- tetragonal SrCuO2: AM05 density of states within about 0.2 eV of the Fermi level 0.179 states/eV per atom, mean Fermi velocity 6.725 10⁵ m/s
- WPd2Ag (P4/mmm), ε_biax = +0.75% in the (001) plane: LDA+SOC density of states within about 0.2 eV of the Fermi level 0.479 states/eV per atom, mean Fermi velocity 5.281 10⁵ m/s
- CaCu2 (Imma): LDA density of states within about 0.2 eV of the Fermi level 0.377 states/eV per atom
- CaCu4As2 (R-3m): BEEF-vdW density of states within about 0.2 eV of the Fermi level 0.176 states/eV per atom
- NiTe (Cmcm), at the lattice parameters of PtTe: LDA density of states within about 0.2 eV of the Fermi level 0.812 states/eV per atom, mean Fermi velocity 3.803 10⁵ m/s
- VPdNi (P-6m2): LDA density of states within about 0.2 eV of the Fermi level 0.829 states/eV per atom, mean Fermi velocity 3.638 10⁵ m/s
- Ti2MoCu (P4/mmm), at the lattice parameters of Ti2MoAl: r²SCAN+SOC density of states within about 0.2 eV of the Fermi level 0.949 states/eV per atom, mean Fermi velocity 3.272 10⁵ m/s
- Ir3In2Al (P4/mmm), ε_biax = +3.6% in the (001) plane: HSE06 density of states within about 0.2 eV of the Fermi level 0.262 states/eV per atom, energy relative to the unstrained cell 28.88 meV/atom, mean in-plane stress, positive in tension 6.976 GPa
- Nb5Pt (Cmmm): PBEsol density of states within about 0.2 eV of the Fermi level 0.786 states/eV per atom, shear modulus (Hill average) 75.98 GPa, Young's modulus (Hill average) 203.1 GPa, Poisson's ratio (Hill average) 0.337, longitudinal speed of sound in a polycrystal 5.356 km/s, transverse speed of sound in a polycrystal 2.659 km/s
- AgRhTe2 (R-3m): AM05 density of states within about 0.2 eV of the Fermi level 0.230 states/eV per atom, mean Fermi velocity 3.226 10⁵ m/s
- Au3AgZn4 (R-3m), +2.25% shear, axes [0001] and [11-20]: PBEsol density of states within about 0.2 eV of the Fermi level 0.237 states/eV per atom, energy relative to the unstrained cell 0.435 meV/atom, shear stress 0.455 GPa
- La2CuAgGe2 (P-6m2): PBEsol density of states within about 0.2 eV of the Fermi level 0.309 states/eV per atom, shear modulus (Hill average) 47.41 GPa, Young's modulus (Hill average) 119.3 GPa, elastic constant C11 169.3 GPa, elastic constant C12 60.57 GPa, elastic constant C13 51.88 GPa
- Nb3Ru (Immm): HSE06 density of states within about 0.2 eV of the Fermi level 0.466 states/eV per atom, mean Fermi velocity 6.337 10⁵ m/s
- NbMoS3Se (P3m1): LDA (VWN) density of states within about 0.2 eV of the Fermi level 0.487 states/eV per atom
- MoAu3Zn2 (P4/mmm): LAK density of states within about 0.2 eV of the Fermi level 0.408 states/eV per atom
- Au6InSn (Fm-3m): r²SCAN density of states within about 0.2 eV of the Fermi level 0.310 states/eV per atom
- BaO4 (P2/m): LDA density of states within about 0.2 eV of the Fermi level 0.648 states/eV per atom
- Ca4AuCu (I422): LDA density of states within about 0.2 eV of the Fermi level 0.745 states/eV per atom
- Hf2AgGa (Fm-3m): r²SCAN density of states within about 0.2 eV of the Fermi level 0.388 states/eV per atom, mean Fermi velocity 2.620 10⁵ m/s
- MgV2Ga4 (I4/mmm): PBEsol+SOC density of states within about 0.2 eV of the Fermi level 0.525 states/eV per atom
- VRu2Zn (P4/mmm): vdW-DF3-opt2 density of states within about 0.2 eV of the Fermi level 0.690 states/eV per atom, mean Fermi velocity 3.492 10⁵ m/s, shear modulus (Hill average) 90.19 GPa, Young's modulus (Hill average) 239.5 GPa, elastic constant C11 358.8 GPa, elastic constant C12 178.4 GPa
- Heusler MnCo2Ti (Fm-3m): PBEsol+SOC density of states within about 0.2 eV of the Fermi level 0.531 states/eV per atom, largest spin moment on one atom 3.097 μB, largest orbital moment on one atom, in size 0.044 μB
- YScPdCu (F-43m): r²SCAN density of states within about 0.2 eV of the Fermi level 0.677 states/eV per atom, mean Fermi velocity 5.403 10⁵ m/s, Drude plasma energy (mean over directions) 5.577 eV, resistivity times mean free path, ρλ (mean over directions) 9.321 10⁻¹⁶ Ω m²
- La3Ga2 (I4/mmm), ε_biax = -1.5% in the (001) plane: HSE06 density of states within about 0.2 eV of the Fermi level 0.916 states/eV per atom